Calculated properties

Q: What does HSE06+D3(BJ)//r²SCAN+rVV10 give for a 6-atom Bi cluster on Si(111), with one CH3 on each top Si atom (lowest form found, unreacted with the surface) (remark: the same calculation in r2SCAN+rVV10 missed its lab check)?
A: The island binding energy per atom with respect to well-separated adatoms (> 0 if bound) is 1.97 eV, the Eb/n relative to isolated gas-phase atoms (positive = bound) is 2.21 eV and the E_frag (4 + 2 atoms, fragments adsorbed) is 1.63 eV.

Task: estimate the rev-vdW-DF2 result for a 4-atom Zn cluster on hydroxylated monoclinic HfO2(-111), with 2.3 terminal OH and 2.3 bridging OH per nm² (lowest form found, unreacted with the surface) (remark: the same calculation in r2SCAN+rVV10 missed its lab check).
Answer: island binding energy per atom with respect to well-separated adatoms (> 0 if bound) 0.07 eV, energy required to detach a single atom from the cluster onto the bare surface as an isolated adatom 0.28 eV, per-atom energy with the bulk metal as zero 0.75 eV, Eb/n relative to isolated gas-phase atoms (positive = bound) 0.36 eV and E_frag (2 + 2 atoms, fragments adsorbed) 0.28 eV

Task: estimate the GGA-PBEsol result for niobium cluster (n = 5) on a bare RuAl(110) substrate (lowest form found, unreacted with the surface) (remark: the same calculation in r2SCAN+rVV10 missed its lab check).
Answer: island binding energy per atom with respect to well-separated adatoms (> 0 if bound) 0.00 eV, energy required to detach a single atom from the cluster onto the bare surface as an isolated adatom 0.28 eV, per-atom energy with the bulk metal as zero 0.45 eV and E_frag (3 + 2 atoms, fragments adsorbed) 0.92 eV

Task: estimate the GGA-PBEsol result for magnesium cluster (n = 3) on a bare TiC(100) substrate (lowest form found, unreacted with the surface) (remark: the same calculation in r2SCAN+rVV10 missed its lab check).
Answer: island binding energy per atom with respect to well-separated adatoms (> 0 if bound) 0.48 eV, energy required to detach a single atom from the cluster onto the bare surface as an isolated adatom 0.72 eV, per-atom energy with the bulk metal as zero 0.26 eV and Eb/n relative to isolated gas-phase atoms (positive = bound) 1.45 eV

Task: estimate the r²SCAN+rVV10 result for indium cluster (n = 6) on a bare RuO2(110) substrate (lowest form found, unreacted with the surface) (remark: this method missed its lab check; a larger cell may hold a lower, longer shape; the slab's magnetism may be an artefact).
Answer: island binding energy per atom with respect to well-separated adatoms (> 0 if bound) -0.18 eV, energy required to detach a single atom from the cluster onto the bare surface as an isolated adatom -0.36 eV, Eb/n relative to isolated gas-phase atoms (positive = bound) 3.11 eV and E_frag (4 + 2 atoms, fragments adsorbed) -0.16 eV

Q: What does rev-vdW-DF2 give for an adsorbed Sn6 cluster on the basal plane of monolayer 1T-HfS2 (lowest form found, unreacted with the surface) (remark: the same calculation in r2SCAN+rVV10 missed its lab check)?
A: The island binding energy per atom with respect to well-separated adatoms (> 0 if bound) is 0.45 eV, the energy required to detach a single atom from the cluster onto the bare surface as an isolated adatom is 0.96 eV, the E_frag (4 + 2 atoms, fragments adsorbed) is 1.32 eV and the E_frag (3 + 3 atoms, fragments adsorbed) is 1.82 eV.

Q: What does rev-vdW-DF2 give for a 5-atom Ru cluster on bare rutile TiO2(110) (lowest form found, unreacted with the surface) (remark: the same calculation in r2SCAN+rVV10 missed its lab check; the intact adatom is only metastable; depends on the slab's thickness)?
A: The island binding energy per atom with respect to well-separated adatoms (> 0 if bound) is 1.67 eV and the energy required to detach a single atom from the cluster onto the bare surface as an isolated adatom is 2.55 eV.

Task: estimate the r²SCAN+rVV10 result for Ni_6 on bare CoSi2(111) terminated by a Si-Co-Si trilayer (lowest form found, unreacted with the surface) (remark: this method missed its lab check; a larger cell may hold a lower, longer shape; rests on an intact structure that is metastable against reacting with the surface; the flat form isn't level).
Answer: island binding energy per atom with respect to well-separated adatoms (> 0 if bound) -0.74 eV, energy required to detach a single atom from the cluster onto the bare surface as an isolated adatom -0.55 eV, per-atom energy with the bulk metal as zero -0.16 eV, Eb/n relative to isolated gas-phase atoms (positive = bound) 5.01 eV, E_frag (4 + 2 atoms, fragments adsorbed) -0.77 eV and E_frag (3 + 3 atoms, fragments adsorbed) -0.86 eV

Q: What does GGA-PBEsol give for an adsorbed Bi6 cluster on the basal plane of monolayer 1T-PtSe2 (lowest form found, unreacted with the surface) (remark: the same calculation in r2SCAN+rVV10 missed its lab check)?
A: The island binding energy per atom with respect to well-separated adatoms (> 0 if bound) is 1.67 eV, the energy required to detach a single atom from the cluster onto the bare surface as an isolated adatom is 2.07 eV, the Eb/n relative to isolated gas-phase atoms (positive = bound) is 2.55 eV, the E_frag (4 + 2 atoms, fragments adsorbed) is 1.44 eV and the E_frag (3 + 3 atoms, fragments adsorbed) is 2.04 eV.

Task: estimate the GGA-PBEsol result for a 2-atom Fe cluster on monolayer 1T-SnS2 (lowest form found, including any reaction with the surface) (remark: the same calculation in r2SCAN+rVV10 missed its lab check; an atom lies within the surface; it reacts with the surface, and a lower structure may well be missing; its magnetic state differs between methods).
Answer: island binding energy per atom with respect to well-separated adatoms (> 0 if bound) 0.20 eV, per-atom energy with the bulk metal as zero 0.77 eV and Eb/n relative to isolated gas-phase atoms (positive = bound) 4.88 eV

Task: estimate the r²SCAN+rVV10 result for a 3-atom Pd cluster on α-cristobalite SiO2(101) with 4.9 F per nm² (lowest form found, unreacted with the surface) (remark: this method missed its lab check; an atom lies within the surface).
Answer: island binding energy per atom with respect to well-separated adatoms (> 0 if bound) 0.75 eV and energy required to detach a single atom from the cluster onto the bare surface as an isolated adatom 1.55 eV

Q: What does HSE06+D3(BJ)//r²SCAN+rVV10 give for Bi4 adsorbed on clean wurtzite ZnO(10-10) (lowest form found, unreacted with the surface) (remark: the same calculation in r2SCAN+rVV10 missed its lab check)?
A: The island binding energy per atom with respect to well-separated adatoms (> 0 if bound) is 1.00 eV, the Eb/n relative to isolated gas-phase atoms (positive = bound) is 2.68 eV and the E_frag (2 + 2 atoms, fragments adsorbed) is 1.23 eV.

Q: What does GGA-PBEsol give for a 2-atom Sn cluster on bare β-Si3N4(0001) (lowest form found, unreacted with the surface) (remark: the same calculation in r2SCAN+rVV10 missed its lab check; the surface is metastable, as it has a lower form)?
A: The island binding energy per atom with respect to well-separated adatoms (> 0 if bound) is 0.23 eV and the energy required to detach a single atom from the cluster onto the bare surface as an isolated adatom is 0.45 eV.

Q: What does rev-vdW-DF2 give for Co_2 on unpassivated Ge(100) p(2×2) (buckled-dimer reconstruction) (lowest form found, including any reaction with the surface) (remark: the same calculation in r2SCAN+rVV10 missed its lab check; may include a change of the surface itself; an atom lies within the surface; it reacts with the surface, and a lower structure may well be missing)?
A: The island binding energy per atom with respect to well-separated adatoms (> 0 if bound) is -0.12 eV.

Task: estimate the HSE06+D3(BJ)//r²SCAN+rVV10 result for rhenium cluster (n = 6) on a bare MgO(100) substrate (lowest form found, unreacted with the surface) (remark: the same calculation in r2SCAN+rVV10 missed its lab check).
Answer: island binding energy per atom with respect to well-separated adatoms (> 0 if bound) 3.27 eV, Eb/n relative to isolated gas-phase atoms (positive = bound) 4.32 eV and E_frag (4 + 2 atoms, fragments adsorbed) 6.39 eV